Simulation summary

Q: What does rVV10 give for a sheet of TlNbOBr4 [C2] (2 layers)?
A: The valence band maximum below the vacuum level is 6.70 eV.

Q: What does optB88-vdW give for the (10-10) face of rubidium thallium iodide RbTlI2 [R-3m, #166] (thickness t = 4.3 Å)?
A: The valence band maximum below the vacuum level is 5.24 eV.

Q: What does PBEsol give for the (1 0 0) intermetallic LiCaBi surface [Pnma, #62] (thickness t = 3.8 Å)?
A: The valence band maximum below the vacuum level is 3.04 eV.

Q: What does r2SCAN+D3(BJ)-ATM give for antimony substituting for selenium in a sheet of MoSSe (1/12 substitution) (remark: doubtful)?
A: The valence band maximum below the vacuum level is 5.64 eV.

Task: estimate the vdW-DF3-opt2 result for a sheet of Pb5S2I6 [C2/m] (3 layers).
Answer: valence band maximum below the vacuum level 5.99 eV

Task: estimate the mBEEF result for the (1 0 0) face of thallium mercury tin telluride Tl2HgSnTe4 [I-42m, #121] (thickness t = 12.6 Å).
Answer: valence band maximum below the vacuum level 5.63 eV

Q: What does AM05 give for the (0 1 0) CdCu2GeSSe3 surface [Cm, #8] (thickness t = 12.0 Å)?
A: The valence band maximum below the vacuum level is 5.11 eV.

Q: What does HSE06 give for the (11-20) surface of Mg4SeTe3 [R3m] (11.2 Å film)?
A: The valence band maximum below the vacuum level is 6.32 eV.